Simulation summary

r²SCAN gives monoclinic Ag2Cu4Sr3 in C2/m, No. 12 a states at the Fermi level of 0.36 per eV per atom.
r²SCAN predicts that monoclinic CuPd4Ni3 in C2/m, No. 12 has a states at the Fermi level of 0.80 per eV per atom.
r²SCAN predicts that monoclinic Ti5NaSe8 in C2/m, No. 12 has a states at the Fermi level of 0.32 per eV per atom.
r²SCAN gives Mg2Ag4Sn in Immm a states at the Fermi level of 0.31 per eV per atom.
r²SCAN gives Ba2Pt6GeSi in C2/m a states at the Fermi level of 0.26 per eV per atom.
r²SCAN gives monoclinic RuY2Si in P2_1/m, No. 11 a states at the Fermi level of 0.58 per eV per atom.
r²SCAN gives tetragonal Cu2La5Sb in I4/mcm, No. 140 a states at the Fermi level of 0.96 per eV per atom.
r²SCAN gives orthorhombic InSr2Si2 in Cmmm, No. 65 a states at the Fermi level of 0.40 per eV per atom.